Calculated properties

r2SCAN+rVV10 gives Tl8S3I2(20-1) (space group C2/m, monoclinic) a surface energy per unit area of 0.2 J/m2.
DFT-r2SCAN predicts that Ta3Al2C (space group P4132) has a shear modulus of elasticity of 134 GPa and a Young's modulus of 334 GPa.
DFT-r2SCAN gives Al5O9B(001) (space group Cmc21, orthorhombic) (remark: may be polar) a surface energy per unit area of 1.4 J/m2.
PBEsol+DMFT at 600 K with a fixed double counting, paramagnetic gives Ti3Tc2Sn (space group P-3m1) (double counting: fixed, bands: pbesol, kelvin: 600) a DMFT gap in the paramagnetic phase of 0.0 eV, a DMFT mass enhancement of 1.14, a linear specific-heat coefficient γ (DMFT, per f.u.) of 3.7 mJ/(mol K²), a largest long-time local moment (z component, paramagnetic DMFT) of 0.06 μB and a largest instantaneous local magnetic moment along one axis from DMFT of 1.64 μB.
AFQMC on cohesion (with the RPA's size correction) predicts that Mg2Si2AsP3 (space group C2, monoclinic) has an AFQMC cohesive energy of 3.76 eV/atom and a fraction of the cohesive energy due to electron correlation of 43.1 %.
DFT-r2SCAN predicts that AlMg2AgSe4(001) (space group I-42m, tetragonal) has a surface energy per unit area of 0.7 J/m2.
DFT-r2SCAN predicts that lanthanum chromite (LaCrO3) (space group Pnma, orthorhombic) has a net magnetization per magnetic atom after relaxation of the spin directions of 0.00 μB.
DFT-r2SCAN predicts that Sn3RhSr3 (space group C2/m, monoclinic) has a density of 5.64 g/cm3, an energy relative to competing phases of 29 meV per atom, a crystal binding energy relative to isolated atoms of 3.67 eV/atom and a DOS at EF of 0.52 per eV per atom.
DFT-r2SCAN gives Ca5Te4S (space group Immm, orthorhombic) a density of 4.04 g/cm3, an energy relative to competing phases of 41 meV per atom and a crystal binding energy relative to isolated atoms of 4.24 eV/atom.
DFT-r2SCAN gives PtLaSi2(101) (space group Cmcm, orthorhombic) a work function Φ of 3.9 eV.
DFT-r2SCAN predicts that Mg2GeSiN4 (space group Pc, monoclinic) has a bulk modulus B0 of 174 GPa.
r2SCAN+U gives VNbO4 (space group P21/c, monoclinic) a maximum local magnetic moment of 1.46 μB and a saturation magnetisation μ_0M_s of 0.00 T.
derived from the RPA on the spins' coupling (on r2SCAN+U's orbitals) predicts that CuC5H6O4·H2O (space group P21/c, monoclinic) has a ΔE_RPA = E(FM) − E(lowest antiparallel order) of 12 meV per magnetic atom.
DFT-r2SCAN predicts that the (110) surface of Cs3AuSn4 (space group Pmmn) has a surface energy per unit area of 0.2 J/m2.
DFT-r2SCAN gives CaLaPt (space group Pnma) a net magnetic moment μ of 0.0 μ_B/atom.
DFT-r2SCAN gives Ti2As (space group I4/mmm, tetragonal) a density of 5.94 g/cm3, a crystal binding energy relative to isolated atoms of 5.01 eV/atom and a DOS at EF of 0.603 per eV per atom.
DFT-r2SCAN gives AgK5I4 (space group I4/mmm, tetragonal) a ΔHf of -1.3 eV/atom.
DFT-r2SCAN predicts that zabuyelite (lithium carbonate) (space group C2/c, monoclinic) has a ΔHf of -2.0 eV/atom. Experimentally, it has a formation enthalpy of -1215 kJ/mol (monoclinic, 298 K).
DFT-r2SCAN predicts that Mo2Hf2C3 (space group C2/m, monoclinic) has a bulk modulus B0 of 223 GPa.
DFT-r2SCAN gives Ni5Pd12Zn (space group Cmmm) (remark: the magnetic order is undecided) a net magnetic moment μ of 0.4 μ_B/atom.
DFT-r2SCAN gives Mg4Pd3Cu (space group R-3m) a ΔHf of -0.6 eV/atom.
DFT-r2SCAN predicts that CdBi2O5 (space group Pbca, orthorhombic) has a density of 8.48 g/cm3, an energy relative to competing phases of 9 meV per atom and a crystal binding energy relative to isolated atoms of 3.62 eV/atom.
DFT-r2SCAN gives AlZn2CuS4 (space group I-42m, tetragonal) a net magnetic moment μ of 0.0 μ_B/atom.
r2SCAN+rVV10 predicts that Ge8Te7Se (space group R3m, rhombohedral) has a calculated electronic band gap of 0.4 eV.